Compound  Space group  Functional  Remark  Result
Rb2TaNiSe4  Fddd  r²SCAN+rVV10  -  volume 29.8 Å³/atom
In3ZnLa8  #36  r²SCAN  -  nearest neighbours (La–Zn) 3.10 Å; nearest neighbours (La–In) 3.25 Å
Pt4Rh3Ni2  #12  r²SCAN  -  sizes of spin moments (with spin-orbit coupling, Ni) 1.00 μB; sizes of spin moments (with spin-orbit coupling, Pt) 0.31 μB; net spin moment (with spin-orbit coupling) 5.22 μB per formula unit
V2TlCs3Cl9  #12  HSE  -  calculated least direct gap 0.75 eV; calculated band gap with spin-orbit coupling 0.75 eV
CrTeSe  C2/m  r²SCAN+rVV10  -  mean Bader charge (Cr) 1.07 e; mean Bader charge (Te) -0.36 e; mean Bader charge (Se) -0.71 e
CrCeB4  #55  r²SCAN  -  volume 10.3 Å³/atom
TaNa2KS4  #31  r²SCAN+rVV10  -  formation energy -1.36 eV/atom
LiPbPaS4  Imma  HSE  -  calculated band gap 2.11 eV
NpRb2I2Cl4  #139  r²SCAN+U  -  mean Bader charge (Rb) 0.89 e; mean Bader charge (Np) 2.21 e; mean Bader charge (I) -0.61 e; mean Bader charge (Cl) -0.69 e
Y2ZnSnGe  Pmmn  r²SCAN  -  absorption of a small sphere in water (400 to 700 nm) 17 μm²/μm³; absorption of a small sphere in water (700 to 1350 nm) 4.8 μm²/μm³
Ga3RuY10  #194  r²SCAN  -  resistivity times mean free path along worst axis 47.4 ×10⁻¹⁶ Ω m²
RaGe6N8  Imm2  r²SCAN  -  electron mass (along a) 0.36 m_e; electron mass (along c) 0.79 m_e; electron mass (along b) 0.94 m_e
Ba10Sb4O3  I4/mmm  r²SCAN+rVV10  metallic, and in good metals electrons carry most of the heat  bulk over shear modulus 1.87; longitudinal sound speed 3.57 km/s; transverse sound speed 2.00 km/s; mean sound speed 2.22 km/s; Debye temperature 206 K; minimum lattice thermal conductivity 0.41 W/(m K)
CaMgGa  Pnma  r²SCAN  -  resistivity times mean free path along worst axis 23.1 ×10⁻¹⁶ Ω m²
ZnSi2P3  #44  r²SCAN  -  volume 18.7 Å³/atom
columbite-type manganese(II) tantalate  -  r²SCAN+U  -  sizes of spin moments (with spin-orbit coupling, Mn) 4.12 μB
AuRhTa2  #99  r²SCAN  -  interband ε2 (0.5 eV) 32; interband ε2 (0.75 eV) 39; interband ε2 (1 eV) 30; interband ε2 (1.25 eV) 34; interband ε2 (1.5 eV) 19; interband ε2 (2 eV) 25
Cu3K2RbP2  #166  r²SCAN  -  nearest neighbours (Cu–P) 2.23 Å; nearest neighbours (K–P) 3.31 Å; nearest neighbours (Rb–K) 3.63 Å
Ag2PdMg5  #55  r²SCAN  -  permittivity at 633 nm (ε1) -21; permittivity at 633 nm (ε2) 12
ZrNiP2  Pnma  r²SCAN  -  nearest neighbours (Ni–P) 2.24 Å; nearest neighbours (Zr–P) 2.68 Å
InTlS  #11  r²SCAN+rVV10  -  electrons per atom (filled shells, S 3p) 4.6; band centre from the Fermi level (filled shells, S 3p) -3.72 eV
Zn3RhSr3  #12  r²SCAN  -  field gradient Vzz (Rh) -2.92 ×10²¹ V/m²; field gradient's asymmetry (Rh) 0.30
La3Rh2Cu2Si4  Immm  r²SCAN  -  electrons per atom (filled shells, Cu 3d) 9.7; band centre from the Fermi level (filled shells, Cu 3d) -3.48 eV; electrons per atom (filled shells, Si 3p) 3.0; band centre from the Fermi level (filled shells, Si 3p) -2.97 eV
K4Zn3PdF12  Im-3m  r²SCAN  -  mean spins with what they induce (Pd) 2 μB
InAu4Mg2Ca  #166  r²SCAN  -  wavelength (dip in reflectance) 620 nm; reflectance (dip in reflectance) 68 %
TiSi2O6  C2/c  r²SCAN  -  bulk over shear modulus 1.60; longitudinal sound speed 8.13 km/s; transverse sound speed 4.75 km/s; mean sound speed 5.27 km/s; Debye temperature 692 K; minimum lattice thermal conductivity 1.9 W/(m K)
Zn2Ni6Ge  #189  r²SCAN  -  interband ε2 (0.5 eV) 92; interband ε2 (0.75 eV) 66; interband ε2 (1 eV) 41; interband ε2 (1.25 eV) 24; interband ε2 (1.5 eV) 18; interband ε2 (2 eV) 14
TlSrRhF6  Imma  r²SCAN shifted to the HSE06 gap  -  refractive index at 589 nm (along a) 1.73; refractive index at 589 nm (along b) 1.69; refractive index at 589 nm (along c) 1.69
Ag3RhCa4  #166  r²SCAN  -  volume 23.6 Å³/atom
MgHf8  I4/mmm  r²SCAN  -  colour CIELAB (L*) 79; colour CIELAB (a*) 3; colour CIELAB (b*) 3; colour CIELAB (C*) 4
BiPd3  #51  r²SCAN  -  shear modulus 30.3 GPa; Young's modulus 84.6 GPa; Poisson ratio 0.40; density 12.7 g/cm³; hydrostatic bulk modulus 138 GPa; universal anisotropy index 0.19
Ag3Mg4  #148  r²SCAN  -  reflectance (450 nm) 82 %; reflectance (550 nm) 82 %; reflectance (633 nm) 74 %; reflectance (650 nm) 72 %